First-principles data

YInGe2O7 [C2], +2% isotropic strain within the (001) plane | PBEsol (remark: without LO-TO splitting) | maximum zone-center phonon frequency (no LO-TO splitting): 862 1/cm
NbP4 [C2/c] | r2SCAN | near-Fermi-level density of states (DOS, window half-width ≈ 0.2 eV): 0.404 states/eV per atom
Cu2AgZn [P4/mmm] | PBEsol | elastic constant C33: 142.3 GPa | elastic constant C44: 86.99 GPa | Hill-averaged Poisson ratio: 0.396
ordered Ta0.5Nb0.5As0.25Sb0.75 [Pmm2] | PET-OMat-S (machine-learned potential) | Hill-averaged shear modulus GH: 67.02 GPa | isotropic Young's modulus in the Voigt–Reuss–Hill (VRH) scheme: 173.2 GPa | Hill-averaged Poisson ratio: 0.292 | isotropic aggregate VP: 4.794 km s⁻¹ | polycrystalline transverse sound velocity: 2.597 km s⁻¹ | θD from the mean sound velocity: 314.6 K
BaSrSb2O4Cl2 [Amm2] | LDA | hole effective mass mh* harmonically averaged over directions: 2.702 m0
LuMgNO [P4/mmm], fixed LuFeNO cell | PET-OMat-S (machine-learned potential) | wavenumber of the lowest-lying optical phonon at the Brillouin zone centre (negative if imaginary): -36.36 1/cm
GaAsSe4 [P-42c] | EV93 | direction-averaged optical dielectric constant: 6.217 | long-wavelength index of refraction (isotropic average): 2.493
anhydrite (CaSO4) [Cmcm], -0.8% uniaxial strain along [100] | LC-ωPBE | calculated direct gap Eg,dir: 14.42 eV
ordered BaZn2Al0.5Ga0.5Pb [Amm2] | r2SCAN | crystal density: 7.014 g/cm3 | average nearest-neighbor distance ⟨dNN⟩: 2.835 angstrom | lattice constant a: 6.589 angstrom | cell length b: 6.631 angstrom | c-axis lattice parameter: 11.35 angstrom | ⟨dNN⟩ (Pb site, 5-fold coordination): 2.850 angstrom
AgLiCdO2 [P3m1], fixed NaLiCdO2 cell | WC | near-Fermi-level density of states (DOS, window half-width ≈ 0.2 eV): 0.433 states/eV per atom
Ag3NO3S [R3c] | PBEsol | hole effective mass mh* harmonically averaged over directions: 1.853 m0 | Hill-averaged shear modulus GH: 7.83 GPa | isotropic Young's modulus in the Voigt–Reuss–Hill (VRH) scheme: 22.20 GPa | elastic constant C11: 68.70 GPa | elastic constant C12: 36.52 GPa | elastic constant C13: 36.50 GPa
YAg2Al [P63/mmc], fixed YPd2Al cell | HSE06 | near-Fermi-level density of states (DOS, window half-width ≈ 0.2 eV): 0.480 states/eV per atom
ordered Cd0.6Zn0.4S0.2Te0.8 [R3m] | Stillinger-Weber (force field) | wavenumber of the lowest-lying optical phonon at the Brillouin zone centre (negative if imaginary): 32.84 1/cm
ScPdNiIn [F-43m] | HSE06 | bulk elastic modulus: 127 GPa
BaLaPd2P2 [P-3m1], external pressure of 1.5 GPa | r2SCAN | wavenumber of the lowest-lying optical phonon at the Brillouin zone centre (negative if imaginary): 71.52 1/cm
LuHgOS [Cmme] | r2SCAN | cell volume per atom: 19 Å³/atom
In3Li [Pm-3m] | r²SCAN+D3(BJ)-ATM (remark: doubtful: the k-mesh, or the interpolation on it, may be too coarse) | near-Fermi-level density of states (DOS, window half-width ≈ 0.2 eV): 0.398 states/eV per atom | average band velocity magnitude at EF: 11.77 10⁵ m/s
Sc2HfN2 [R-3m] | PET-MAD-S 1.6 (machine-learned potential) | wavenumber of the lowest-lying optical phonon at the Brillouin zone centre (negative if imaginary): 153.7 1/cm
LaScPt2 [Amm2] | PBEsol | polycrystalline transverse sound velocity: 1.688 km s⁻¹ | θD from the mean sound velocity: 204.3 K
NbMoCuAl5 [Pmm2] | HSE06 | calculated energy band gap: 0.0 eV
ordered Mg0.25Cd0.5Hg0.25Se0.25Te0.75 [Cm] | PBEsol | hole effective mass mh* harmonically averaged over directions: 0.170 m0 | Hill-averaged shear modulus GH: 12.96 GPa | isotropic Young's modulus in the Voigt–Reuss–Hill (VRH) scheme: 35.20 GPa | highest Γ-point phonon frequency of the simulation cell: 266.6 1/cm | mixing enthalpy with respect to Cm MgCd3SeTe3 and Cm MgHg3SeTe3: -0.544 meV/atom | Hill-averaged Poisson ratio: 0.359
AuSnSb [P3m1] | HSE12s | calculated energy band gap: 0.0 eV
CuSnO3 (copper(II) stannate) [Pnma] | PBEsol | crystal density: 7.017 g/cm3 | average nearest-neighbor distance ⟨dNN⟩: 1.995 angstrom | lattice constant a: 5.345 angstrom | cell length b: 7.647 angstrom | c-axis lattice parameter: 5.332 angstrom | ⟨dNN⟩ (Cu site, 8-fold coordination): 2.379 angstrom
YAgS2 [P2/m] | HSE06 | calculated direct gap Eg,dir: 3.016 eV